DFT results

Q: What does DD-PBE0 + transition-state theory with r2SCAN prefactors give for vacant O site in low-density amorphous InGaZnO4 (mass density 4.75 g/cm³) (168-atom supercell, sample 8) (remark: a learned potential made the glass; not checked against measurements; corrected for the glass's own relaxation; a lower path may be missing)?
A: The log10 of the defect's diffusivity in cm²/s (at 100 °C, Fermi level at the conduction band minimum, with trapping at charge 0) is -44.7, the log10 of the defect's diffusivity in cm²/s (at 200 °C, Fermi level at the conduction band minimum, with trapping at charge 0) is -35.7, the log10 of the defect's diffusivity in cm²/s (at 300 °C, Fermi level at the conduction band minimum, with trapping at charge 0) is -29.8 and the log10 of the defect's diffusivity in cm²/s (at 400 °C, Fermi level at the conduction band minimum, with trapping at charge 0) is -25.6.

Q: What does ωB97M-V//ωB97X-D3(BJ) give for the gas-phase dissociation TeH(NCO) → TeH + NCO (remark: not checked against measurements)?
A: The bond dissociation energy at 0 K is 2.36 eV.